Cu2HgSnS4 [Pmn21]
functional: DFT (r2SCAN)
Cu 3d electron count per atom (filled states): 9.7
occupied Cu 3d band center relative to the Fermi level: -1.91 eV
Hg 5d electron count per atom (filled states): 10
occupied Hg 5d band center relative to the Fermi level: -7.39 eV
Sn 5s electron count per atom (filled states): 1.2
occupied Sn 5s band center relative to the Fermi level: -9.18 eV

Ti2NiSi2 [C2/m]
functional: DFT (r2SCAN)
Ti 3d electron count per atom (filled states): 3.0
occupied Ti 3d band center relative to the Fermi level: -1.90 eV
Ni 3d electron count per atom (filled states): 8.9
occupied Ni 3d band center relative to the Fermi level: -2.74 eV
Si 3p electron count per atom (filled states): 3.2
occupied Si 3p band center relative to the Fermi level: -3.83 eV

C₁₈H₁₄O₂ [P1̄, no. 2]
functional: r2SCAN+rVV10
C 2p electron count per atom (filled states): 2.8
centroid of the occupied C 2p PDOS (E_VBM = 0): -5.01 eV
H 1s electron count per atom (filled states): 0.7
centroid of the occupied H 1s PDOS (E_VBM = 0): -5.90 eV
O 2p electron count per atom (filled states): 4.6
centroid of the occupied O 2p PDOS (E_VBM = 0): -4.56 eV

Y8Sn5Sb [I-4]
functional: DFT (r2SCAN)
Y 4d electron count per atom (filled states): 2.0
occupied Y 4d band center relative to the Fermi level: -2.22 eV
Sn 5s electron count per atom (filled states): 1.4
occupied Sn 5s band center relative to the Fermi level: -7.55 eV
Sn 5p electron count per atom (filled states): 3.2
occupied Sn 5p band center relative to the Fermi level: -2.12 eV